Simulation summary

With DFT-HSE06, we obtain for Va(Ge)⁰ (next to 2 Ge, 2 Ir and 4 Ni) in NiIrGe₂ in No. 26 (32-atom cell, from the pure elements) (remark: doubtful: it includes the strain energy of another functional's geometry) a formation energy of 3.19 eV.

Calculations on Clᵢ⁰ in MgH₆Cu₃O₆Cl₂ in No. 164 (36-atom cell, from the pure elements) with PET-OMat-S (machine-learned potential) yield a formation energy of 0.13 eV.

Calculations on Va(Al)⁰ (site 1 of 3) in Al₃GaB₂P₆ in No. 5 (36-atom cell, from the pure elements) with DFT-r2SCAN yield a formation energy of 3.79 eV.

Calculations on Fe(La)⁰ in FeTi₂LaO₆ in No. 146 (40-atom cell, from the pure elements) with BEEF-vdW (remark: doubtful: it includes the strain energy of another functional's geometry) yield a formation energy of 5.20 eV.

Calculations on Va(Cu)⁰ in CuRh₂ in No. 164 (27-atom cell, Rh-rich) with r2SCAN+D3(BJ) yield a formation energy of 1.91 eV.

Calculations on Va(Hg)⁰ in MnHgF₆ in No. 148 (32-atom cell, from the pure elements) with r2SCAN+rVV10 yield a formation energy of 6.11 eV.

Calculations on Va(S)⁰ (next to 6 Mg) in SnMgS₂ in No. 47 (24-atom cell, from the pure elements) with DFT-r2SCAN yield a formation energy of 4.21 eV.

With PET-OMat-S (machine-learned potential), we obtain for Va(H)⁰ (site 2 of 3) in CaRbH₆N₃ in No. 15 (44-atom cell, from the pure elements) (remark: doubtful: it relaxed to a cell whose proportions differ from the given one's by over 8%) a formation energy of 2.31 eV.

Calculations on a neutral I vacancy in a sheet of Sc2S2BrI (36-atom cell, from the pure elements) with MACE-MPA-0 (machine-learned potential) yield a formation energy of 1.90 eV.

With MACE-MPA-0 (machine-learned potential), we obtain for Va(Sc)⁰ (9-fold site) in Co₂Sc₅As in No. 69 (32-atom cell, from the pure elements) a formation energy of 1.81 eV.

With DFT-HSE06, we obtain for Va(Si)⁰ in InLa₂Si₂ in No. 127 (30-atom cell, from the pure elements) (remark: doubtful: it includes the strain energy of another functional's geometry) a formation energy of 1.31 eV.

With r2SCAN+D3(BJ)-ATM+SOC, we obtain for a neutral N vacancy (next to 5 Ti and 1 Zr) in ZrTi3N2 in Amm2 (24-atom cell, from the pure elements) a formation energy of 4.59 eV.

Calculations on a neutral In interstitial in In4Ga3Te6Se in P-1 (28-atom cell, from the pure elements) with r2SCAN+D3(BJ)-ATM (remark: doubtful: it includes the strain energy of another functional's geometry) yield a formation energy of 0.76 eV.

Calculations on a neutral Mo-on-W antisite (site 3 of 3) in WMo in Amm2 (36-atom cell, Mo-rich) with WC (remark: doubtful: it includes the strain energy of another functional's geometry) yield a formation energy of 0.00 eV.

Calculations on Pd(S)⁰ in β-Mn-type Ag₂Pd₃S (24-atom cell, from the pure elements) with DFT-r2SCAN yield a formation energy of 2.51 eV.

Calculations on Ag(Li)⁰ in AgIr₂LiO₆ in No. 146 (40-atom cell, from the pure elements) with DFT-PBEsol yield a formation energy of 3.94 eV.

Calculations on Va(Ga)⁰ in GaMnCu₂Se₄ in No. 121 (32-atom cell, from the pure elements) with PET-OMat-S (machine-learned potential) yield a formation energy of 2.27 eV.

With PET-OMat-S (machine-learned potential), we obtain for Va(Al)⁰ in AlScN₂ in No. 26 (32-atom cell, from the pure elements) (remark: doubtful: it relaxed to a cell whose proportions differ from the given one's by over 8%) a formation energy of 7.80 eV.

Calculations on Va(Se)⁰ (site 2 of 2) in Zn₇HgS₆Se₂ in No. 156 (48-atom cell, from the pure elements) with mBEEF (remark: doubtful: it includes the strain energy of another functional's geometry) yield a formation energy of 3.48 eV.

With DFT-HSE06, we obtain for Va(Y)⁰ in Sc₄Y in No. 139 (25-atom cell, Y-rich) (remark: doubtful: it includes the strain energy of another functional's geometry) a formation energy of 1.40 eV.

Calculations on Va(Cr)⁰ (next to 4 Cr and 4 V) in Cr₃V in No. 63 (32-atom cell, V-rich) with SevenNet-l3i5 (machine-learned potential) yield a formation energy of 2.35 eV.

With PET-OMat-S (machine-learned potential), we obtain for a neutral Ga-on-P antisite (site 3 of 6) in In2Ga2P3As in Pm (32-atom cell, from the pure elements) a formation energy of 1.97 eV.

With DFT-r2SCAN, we obtain for a neutral Ba vacancy in Ba4P2S in I41/amd (28-atom cell, from the pure elements) a formation energy of 4.65 eV.

With r2SCAN+D3(BJ), we obtain for Va(N)⁰ (next to 2 Mo and 4 Nb) in MoNbN₂ in No. 51 (32-atom cell, from the pure elements) (remark: doubtful: it includes the strain energy of another functional's geometry) a formation energy of 3.01 eV.